r2SCAN run on Y2AuCuSi2 (P-6m2, #187), (11-20) surface, thickness t = 8.3 Å finished: γ_surf = 1.53 J/m²
PBEsol run on HfMo2Ga2 (P4/mbm, #127), (100) surface, thickness t = 10.3 Å finished: γ_surf = 2.71 J/m²
PBEsol run on MnPdS2 (R-3m, #166), (11-20) surface, thickness t = 7.8 Å finished: γ_surf = 0.65 J/m²
HSE06 run on Co3Ag2Cu2 (I4mm), (100) surface, 6.6 Å film (remark: doubtful: it includes the strain energy of another functional's geometry) finished: γ_surf = 1.24 J/m²
HSE06 run on Zr4Sn2CN (P-3m1, #164), (11-20) surface, thickness t = 6.6 Å (remark: doubtful: it includes the strain energy of another functional's geometry) finished: γ_surf = 1.84 J/m²
PET-OMAD-S (machine-learned potential) run on Rb2N3I (P4/mbm), (100) surface, 6.2 Å film finished: γ_surf = 0.14 J/m²
BEEF-vdW run on YMn2Ge2 (I4/mmm, #139), (100) surface, thickness t = 7.8 Å (remark: doubtful: it includes the strain energy of another functional's geometry) finished: γ_surf = 1.70 J/m²
HSE06 run on W2IrRh (I4/mmm, #139), (100) surface, thickness t = 7.7 Å (remark: doubtful: it includes the strain energy of another functional's geometry) finished: γ_surf = 3.67 J/m²